Simulation summary

[TASK] LaH2Cl in R-3m, sheet, 1 layer: CBM effective mass = 1.70 m₀
[DFT-r2SCAN] monoclinic In₃AsS₃ in No. 8: CBM effective mass = 0.14 m₀
[rVV10] trigonal magnesium manganese oxide (MgMn₂O₈) in No. 164, 2D form, 1 layer thick (remark: doubtful): CBM effective mass = 5.32 m₀
[LAK] triclinic aluminum bismuth vanadium oxide (AlBiV₂O₈) in No. 2 (remark: doubtful): CBM effective mass = 2.60 m₀
[DFT-HSE06] NiBi2F8 in C2/m (remark: not the ground state; doubtful): CBM effective mass = 8.67 m₀
[DFT-PBEsol] orthorhombic AgRbH₂Br₄ in No. 23: CBM effective mass = 0.35 m₀
[DFT-HSE06] tetragonal ordered Zn₂S₀.₅Se₀.₅Po in No. 121: CBM effective mass = 0.08 m₀
[rev-vdW-DF2] monoclinic ordered Ga₀.₅Al₀.₂₅In₀.₂₅Te₀.₅S₀.₅ in No. 8: CBM effective mass = 0.15 m₀
[WC] monoclinic CsHF₂ in No. 12: CBM effective mass = 0.54 m₀
[DFT-PBEsol] orthorhombic barium aluminum selenide (BaAl₂Se₄) in No. 66: CBM effective mass = 0.49 m₀
[HISS] Cs2K2HgSb2 in R-3m: CBM effective mass = 0.29 m₀
[DFT (LDA)] trigonal YHBrI in No. 164 (remark: doubtful: differences from other cells or methods may come from unequal k-meshes, smearings or other settings): CBM effective mass = 0.83 m₀
[DFT-HSE06] rhombohedral BaSiO₃ in No. 166: CBM effective mass = 0.41 m₀
[r²SCAN+rVV10] Zr2Pt3Se10 in C2/m, sheet, 2 layers: CBM effective mass = 0.62 m₀
[DFT-r2SCAN] CuBiO3 in P21/c (remark: doubtful): CBM effective mass = 1.35 m₀
[BLYP] GaPbIO6 in P312: CBM effective mass = 0.45 m₀
[DFT (LDA)] Tl6AsPO8 in P3: CBM effective mass = 0.45 m₀
[DFT-PBEsol] monoclinic barium tin oxide (Ba₂Sn₃O₈) in No. 12: CBM effective mass = 0.37 m₀
[MS-B86bl] monoclinic BiPbO₂F in No. 11: CBM effective mass = 0.58 m₀
[DFT-PBEsol] Sr5TaSb3O15 in P3m1: CBM effective mass = 0.40 m₀
[DFT-PBEsol] monoclinic ordered Cd₀.₄Zn₀.₆Te₀.₁S₀.₃Se₀.₆ in No. 6: CBM effective mass = 0.09 m₀
[optPBE-vdW] tetragonal ReCs₂FBr₅ in No. 107 (remark: not the ground state): CBM effective mass = 1.57 m₀
[DFT-PBEsol] tetragonal ordered CsCl₀.₇₅Br₀.₂₅ in No. 139: CBM effective mass = 0.39 m₀
[OFR2] Ga4BNP4 in Cm: CBM effective mass = 0.33 m₀
[DFT-PBEsol] half-Heusler ZrPdGe in F-43m: CBM effective mass = 0.68 m₀
[DFT (LDA)] InGaSSe in P3m1: CBM effective mass = 0.14 m₀
[vdW-DF3-opt1] tetragonal ordered Hg₀.₄Zn₀.₆S₀.₈Se₀.₂ in No. 119: CBM effective mass = 0.06 m₀
[HISS] rhombohedral Sb₂S₂Te in No. 160, 2D form, 1 layer thick: CBM effective mass = 0.22 m₀
[WC] hexagonal TlYSeTe in No. 187 (remark: doubtful): CBM effective mass = 0.40 m₀
[HLE16] triclinic B₅P₂AsBi₂ in No. 1: CBM effective mass = 0.32 m₀
[DFT-r2SCAN] monoclinic ordered Sn₀.₅Ge₀.₅SSe in No. 11, 2D form, 1 layer thick (remark: doubtful): CBM effective mass = 0.37 m₀
[r²SCAN+D3(BJ)] monoclinic BiBaSbO₄ in No. 12: CBM effective mass = 2.18 m₀